La2FeSnO6 [R-3] by DFT-r2SCAN (remark: not the ground state) → volume 13.1 Å³ per atom
orthorhombic Zr3GeO8 [No. 42], S substituting for O (3-fold site), 1 in 16 by DFT-r2SCAN → substitution energy E_sub 5.03 eV
Ru3Ir [P-6m2], (11-20) surface, 5.4 Å film by DFT-r2SCAN → electronic density of states near the Fermi level (within about 0.2 eV) 1.400 states/eV per atom
ilmenite NiTiO3 [R-3], (11-20) surface, 5.0 Å film by DFT-PBEsol (remark: not the ground state) → ionisation energy 5.67 eV
tetragonal CuHf4Si [No. 124], Nb substituting for Hf, 1 in 16 by DFT-HSE06 → substitution energy E_sub 0.07 eV
Mg6S5Se [C2/m], (010) surface, 11.1 Å film by DFT-HSE06 → surface formation energy 0.99 J/m2
Mn3Rh [Pm-3m], (111) surface, 8.2 Å film by DFT-PBEsol → mean distance to the closest neighbouring atom 2.339 Å, film thickness (nucleus to nucleus) 6.230 Å, minimum nearest-neighbour distance 2.290 Å
Sr2Ni2As2N [C2/m], Sn substituting for As, 1 in 8 by HISS → electronic density of states near the Fermi level (within about 0.4 eV) 0.370 states/eV per atom
rock-salt CrN, Sc substituting for Cr, 1 in 16 by DFT-r2SCAN (remark: not the ground state) → substitution energy E_sub -3.06 eV
rhombohedral NiRu3Sc2 [No. 166], Mn substituting for Sc, 1 in 8 by DFT-r2SCAN → substitution energy E_sub 1.51 eV
GaTa2C MAX phase [No. 194], La substituting for Ta, 1 in 16 by r2SCAN+SOC → electronic density of states near the Fermi level (within about 0.4 eV) 0.352 states/eV per atom
tetragonal V2S [No. 129], atomically thin sheet, 2 layers by PBEsol+DMFT → max. long-lived d moment (PM state) 0.251 μ_B, largest instantaneous d-shell magnetic moment 1.869 μ_B, quasiparticle mass renormalisation 1.282
tetragonal InSb2O4Br [No. 123], neutral antisite Sb on the In sublattice, 32-atom cell, from the pure elements by TM (remark: doubtful: it includes the strain energy of another functional's geometry) → E_f 1.81 eV
hexagonal Sc4C2SbTe [No. 187] by r2SCAN+SOC (remark: doubtful: it includes the strain energy of another functional's geometry) → heat of formation -0.98 eV atom⁻¹
β-Ni2P2O7(110), 14.9 Å film by BEEF-vdW (remark: not the ground state) → total magnetic moment per atom 0.36 μB per atom
Al4Ag2La3, (001) surface slab, about 8 Å thick (on the ordered crystal's own axes), with Mg for the outermost Al by HSE12s → electronic density of states near the Fermi level (within about 0.2 eV) 0.774 states/eV per atom
monoclinic ordered Sn0.4Si0.2Ge0.4 [No. 12] by DFT-PBEsol → volume 21.7 Å³ per atom
rhombohedral Pd3Se8 [No. 148], Fe substituting for Pd, 1 in 9 by DFT-HSE06 → electronic density of states near the Fermi level (within about 0.4 eV) 0.392 states/eV per atom
monoclinic Zr6C5(110) [No. 12], 14.2 Å film by DFT-r2SCAN → surface formation energy 2.52 J/m2
hexagonal Co12Hf2P7 [No. 174], neutral P vacancy defect (site 1 of 3), 42-atom cell, from the pure elements by MACE-MPA-0 (machine-learned potential) → E_f 2.88 eV
monoclinic InSeF [No. 12], atomically thin sheet, 2 layers by HSE06+D3 → mean distance to the closest neighbouring atom 2.277 Å, vertical height h between the lowest and highest atoms 9.359 Å, mean interlayer distance 5.881 Å
orthorhombic CuCd2MgO4 [No. 65] by SCAN0 → total magnetic moment per atom 0.12 μB per atom
monoclinic BiPd4P [No. 8] by DFT-r2SCAN (remark: doubtful: the cell and its end members may not have kept one structure) → ΔH_mix relative to Pd2P (Cmc21) and Pd2Bi (Cmc21) 7.931 meV per atom
NiSrF4, (010) surface slab, about 7 Å thick (on the ordered crystal's own axes), with H for the outermost F by HSE12s → maximum site-projected spin moment 1.645 μ_B